- Nb3CrAl2C2 (space group P3m1): GGA-PBEsol density of states within about 0.2 eV of the Fermi level 0.437 states/eV per atom, shear modulus (Hill average) 122.2 GPa, Young's modulus (Hill average) 301.1 GPa, elastic constant C11 335.8 GPa, elastic constant C12 98.84 GPa, elastic constant C13 127.6 GPa
- TaSe<sub>2</sub> (space group Fmm2, #42), (010)-plane biaxial strain: -2%: optB86b-vdW density of states within about 0.2 eV of the Fermi level 0.809 states/eV per atom, mean Fermi velocity 2.635 10⁵ m/s
- Ba2SnGeO6 (space group P4/mmm), on the lattice of Ba2SnPbO6: r2SCAN+rVV10 density of states within about 0.2 eV of the Fermi level 0.243 states/eV per atom
- ZrPd<sub>2</sub>Al (space group P6<sub>3</sub>/mmc, #194): MS-B86bl density of states within about 0.2 eV of the Fermi level 0.614 states/eV per atom
- HfNiSi3 (space group P2/m), -1.6% biaxial strain in the (100) plane: vdW-DF-cx density of states within about 0.2 eV of the Fermi level 0.182 states/eV per atom
- Co (space group Pm-3n, #223): r²SCAN density of states within about 0.2 eV of the Fermi level 1.087 states/eV per atom, spin polarisation near the Fermi level -76.67 %, largest spin moment on one atom 1.928 μB [observed: Co (P63/mmc): ordered moment 1.72 μB (for Co, 0 K, neutron diffraction)]
- Pt<sub>3</sub>Ag<sub>2</sub>Cu<sub>2</sub> (space group I4mm, #107): TPSS density of states within about 0.2 eV of the Fermi level 0.642 states/eV per atom
- LaPtPb<sub>2</sub>Si (space group I4mm, #107): LAK density of states within about 0.2 eV of the Fermi level 0.268 states/eV per atom
- CoPt5Zn4 (space group P4/mmm), +1% biaxial strain in the (001) plane: GGA-PBEsol density of states within about 0.2 eV of the Fermi level 0.453 states/eV per atom, spin polarisation near the Fermi level -45.40 %, largest spin moment on one atom 2.000 μB, energy relative to the unstrained cell 1.958 meV/atom, mean in-plane stress, positive in tension 2.182 GPa
- Ag<sub>5</sub>Pd<sub>3</sub> (space group P2/m, #10): HSE03 density of states within about 0.2 eV of the Fermi level 0.270 states/eV per atom
- Sr<sub>2</sub>Ag<sub>2</sub>MnO<sub>2</sub>Se<sub>2</sub> (space group I4/mmm, #139): HSE density of states within about 0.2 eV of the Fermi level 0.058 states/eV per atom, spin polarisation near the Fermi level 13.12 %, largest spin moment on one atom 4.222 μB
- ZrWS3Se (space group Pm): TPSS density of states within about 0.2 eV of the Fermi level 0.552 states/eV per atom
- HfFe<sub>6</sub>Ir (space group P4/mmm, #123): WC density of states within about 0.2 eV of the Fermi level 0.743 states/eV per atom, spin polarisation near the Fermi level 0.75 %, largest spin moment on one atom 2.552 μB, orbital moment of the most magnetic element 0.089 μB
- δ-NbN: LDA (VWN) (remark: doubtful) density of states within about 0.2 eV of the Fermi level 0.453 states/eV per atom
- Re5Al (space group Cmmm): MS-B86bl density of states within about 0.2 eV of the Fermi level 0.949 states/eV per atom
- GaMnIr<sub>2</sub> (space group P4/mmm, #123): GGA-PBEsol density of states within about 0.2 eV of the Fermi level 0.443 states/eV per atom, mean Fermi velocity 3.039 10⁵ m/s, spin polarisation near the Fermi level 93.40 %, shear modulus (Hill average) 87.69 GPa, Young's modulus (Hill average) 236.2 GPa, elastic constant C11 409.8 GPa
- La<sub>5</sub>Ag<sub>4</sub>Cd (space group P4/mmm, #123), (001)-plane biaxial strain: -1%: vdW-DF-cx density of states within about 0.2 eV of the Fermi level 1.140 states/eV per atom
- Mn<sub>3</sub>Co (space group P6<sub>3</sub>/mmc, #194), under 2 GPa: HSE density of states within about 0.2 eV of the Fermi level 0.779 states/eV per atom
- RhSn<sub>2</sub> (space group Fm-3m, #225): GGA-PBEsol density of states within about 0.2 eV of the Fermi level 0.400 states/eV per atom, mean Fermi velocity 8.087 10⁵ m/s, shear modulus (Hill average) 34.00 GPa, Young's modulus (Hill average) 92.82 GPa, elastic constant C11 164.3 GPa, elastic constant C12 89.97 GPa
- YPd<sub>2</sub>Ge<sub>2</sub> (space group I4/mmm, #139): GGA-PBEsol density of states within about 0.2 eV of the Fermi level 0.527 states/eV per atom
- NbNi<sub>3</sub> (space group Pmmn, #59), uniaxial strain ∥ [100]: -1%: GGA-PBEsol density of states within about 0.2 eV of the Fermi level 0.646 states/eV per atom, energy relative to the unstrained cell 1.188 meV/atom, uniaxial stress, positive in tension -3.119 GPa
- MnCo<sub>5</sub>Al<sub>4</sub> (space group P4/mmm, #123), under 5 GPa: GGA-PBEsol density of states within about 0.2 eV of the Fermi level 0.503 states/eV per atom, spin polarisation near the Fermi level 52.15 %, largest spin moment on one atom 2.613 μB
- Ni<sub>3</sub>Ag<sub>2</sub>Al (space group C2/m, #12): HSE (remark: doubtful: the k-mesh, or the interpolation on it, may be too coarse) density of states within about 0.2 eV of the Fermi level 0.310 states/eV per atom
- AuCuO<sub>2</sub> (space group R-3m, #166): optPBE-vdW density of states within about 0.2 eV of the Fermi level 0.517 states/eV per atom, mean Fermi velocity 3.127 10⁵ m/s
- WGe<sub>2</sub> (space group I4/mmm, #139), (110)-plane biaxial strain: -1.2%: HSE12s density of states within about 0.2 eV of the Fermi level 0.092 states/eV per atom, energy relative to the unstrained cell 7.262 meV/atom, mean in-plane stress, positive in tension -6.682 GPa
- Zr2GaB (space group R-3m), +0.5% biaxial strain in the (11-20) plane: GGA-PBEsol density of states within about 0.2 eV of the Fermi level 0.477 states/eV per atom, mean Fermi velocity 4.484 10⁵ m/s, energy relative to the unstrained cell 0.568 meV/atom, mean in-plane stress, positive in tension 1.087 GPa
- RbMnS<sub>2</sub> (space group I-4m2, #119): SCAN+rVV10 (remark: not the ground state) density of states within about 0.2 eV of the Fermi level 0.431 states/eV per atom, mean Fermi velocity 3.156 10⁵ m/s, spin polarisation near the Fermi level 100 %, largest spin moment on one atom 3.897 μB
- NiPd<sub>4</sub>Se (space group C2/m, #12), same cell size and shape as Pd<sub>4</sub>PtSe: HSE density of states within about 0.2 eV of the Fermi level 0.685 states/eV per atom
- B11 TiAu (space group P4/nmm, #129), (110)-plane biaxial strain: +1.5%: AM05 density of states within about 0.2 eV of the Fermi level 0.521 states/eV per atom, mean Fermi velocity 4.012 10⁵ m/s, energy relative to the unstrained cell 7.297 meV/atom, mean in-plane stress, positive in tension 4.549 GPa
- Ta<sub>2</sub>PdNiSi<sub>4</sub> (space group Pm, #6): LAK density of states within about 0.2 eV of the Fermi level 0.360 states/eV per atom
- CdPt5Pd2 (space group I4/mmm), +3.6% shear strain between [001] and [100]: GGA-PBEsol density of states within about 0.2 eV of the Fermi level 1.160 states/eV per atom, shear stress 3.211 GPa
- Ag3Cu3Ga2 (space group Pmmm), on the lattice of Pd3Cu3Ga2: r²SCAN density of states within about 0.2 eV of the Fermi level 0.259 states/eV per atom